First-principles data

With PET-OMat-S (machine-learned potential), we obtain for the molybdenum zinc indium fluoride MoZnInF6 (P312) a shear modulus (Hill average) of 10.04 GPa, a Young's modulus (Hill average) of 27.29 GPa, an elastic constant C11 of 64.56 GPa, an elastic constant C12 of 38.67 GPa, an elastic constant C13 of 21.83 GPa and an elastic constant C33 of 30.38 GPa.
With DFT-PBEsol, we obtain for the Ti-Ni-Cu compound TiNiCu (I4mm) a volume of 12.4 Å³ per atom.
Calculations on the indium aluminum nitride In2AlN3 (P3m1) with DFT-PBEsol yield a lowest optical phonon at the zone centre (negative if imaginary) of 69.84 cm⁻¹, a mean lattice thermal conductivity at 300 K of 55.70 W/(m K), a lattice thermal conductivity across the c axis at 300 K of 62.08 W/(m K), a lattice thermal conductivity along the c axis at 300 K of 42.95 W/(m K) and a mean lattice thermal conductivity at 300 K with a single isotope of each element of 56.10 W/(m K).
Calculations on Cr3MnSn2 (P4mm) with N12 yield a volume of 13.8 Å³ per atom.
With DFT-r2SCAN, we obtain for beta-InCl (Cmcm) (remark: without LO-TO splitting) a highest zone-center phonon frequency of 134 cm⁻¹.
Calculations on the Ag-Cu compound Ag5Cu3 (P4/mmm) with DFT-PBEsol yield an elastic constant C33 of 143.8 GPa, an elastic constant C44 of 61.36 GPa, a Poisson's ratio (Hill average) of 0.380, a longitudinal speed of sound in a polycrystal of 4.165 km/s, a transverse speed of sound in a polycrystal of 1.831 km/s and an elastic Debye temperature of 251.2 K.
With PET-MAD-S 1.6 (machine-learned potential), we obtain for the Sc-Ru-Al compound Sc5RuAl4 (P4/mmm) a volume of 18.6 Å³ per atom.
With DFT-HSE06, we obtain for MgZn2STeSe (C2) a theoretical band gap of 2.45 eV.
With MACE-MPA-0 (machine-learned potential), we obtain for the barium lead oxide BaPb3O4 (I4mm) (remark: doubtful: the cell is unstable against strain in DFT) a shear modulus (Hill average) of 8.28 GPa, a Young's modulus (Hill average) of 22.69 GPa, an elastic constant C11 of 95.62 GPa, an elastic constant C12 of 5.04 GPa, an elastic constant C13 of 15.15 GPa and an elastic constant C33 of 30.42 GPa.
With DFT-PBEsol, we obtain for CGe2Si5 (Pmm2) a theoretical band gap of 0.00 eV.
Calculations on the Pt-In compound Pt5In (P-62m) (+1.6% biaxial strain parallel to (0001)) with DFT-r2SCAN yield a density of states within about 0.2 eV of the Fermi level of 1.001 states/eV per atom, an energy relative to the unstrained cell of 5.734 meV/atom and a mean in-plane stress, positive in tension of 3.532 GPa.
With DFT-PBEsol, we obtain for the Sc-Ru-Pt compound Sc2RuPt (P4/mmm) (+1% biaxial strain parallel to (100)) (remark: without LO-TO splitting) a highest zone-center phonon frequency of 327 cm⁻¹.
Calculations on CNTaZr2 (C2) with HSE12s yield a theoretical band gap of 0.00 eV.
Calculations on the magnesium copper silicide MgCuSi (P4/nmm) with DFT-PBEsol yield a bulk modulus of 89 GPa.
Calculations on stannite copper manganese tin sulfide (+0.5% biaxial strain parallel to (110)) with PET-OMat-S (machine-learned potential) (remark: without LO-TO splitting) yield a highest zone-center phonon frequency of 314 cm⁻¹.
Calculations on LiSrP (P4/nmm) with DFT-PBEsol yield a bulk modulus of 47 GPa.
With DFT (LDA), we obtain for the Mo-Pd-Ir compound MoPd2Ir (Cmcm) a volume of 14.2 Å³ per atom.
With DFT-PBEsol, we obtain for the beryllium mercury zinc telluride Be3Hg2ZnTe6 (P3m1) a bulk modulus of 50 GPa.
With OFR2, we obtain for the barium scandium hafnium oxide Ba2ScHfO6 (Fm-3m) a density of states within about 0.2 eV of the Fermi level of 0.704 states/eV per atom.
Calculations on ZnAlAsS (R3m) with DFT-HSE06 yield a theoretical band gap of 2.28 eV.
With r2SCAN+SOC, we obtain for the Cu-Al compound CuAl7 (Pmmm) (remark: doubtful) a density of states within about 0.2 eV of the Fermi level of 0.350 states/eV per atom.
Calculations on the molybdenum tantalum niobium carbide Mo3Ta2NbC6 (P-3m1) with DFT-PBEsol yield a volume of 10.6 Å³ per atom.
Calculations on the sodium strontium osmium oxide Na2SrOsO6 (Fm-3m) with DFT-PBEsol yield a density of 4.566 g/cm³, a mean distance to the nearest neighbour of 2.139 Å, a lattice constant a of 8.484 Å and a mean distance from the Na site to its 12 nearest neighbours of 3.011 Å.
With DFT-HSE06, we obtain for ordered TiAgIn0.5Ga0.5 (P-6m2) (remark: doubtful: it includes the strain energy of another functional's geometry) a formation energy of -0.07 eV per atom.